Computed values

We ran HSE06+D3(BJ) on HfAl2N2 in C2/m and found that its atomic volume is 11.0 A^3/atom.